crystal & case & functional & remark & distance from S to the nearest host atom [Å] & coordination number of S \\
\hline
an extra S atom in amorphous TiSi & mean over cells, at the highest saddle of the easiest endless path & r2SCAN & a learned potential made the glass & 2.21 & 5 \\
one sulfur atom introduced into the amorphous WN structure & mean over cells, at the highest saddle of the easiest endless path & r2SCAN & a learned potential made the glass & 2.03 & 6.3 \\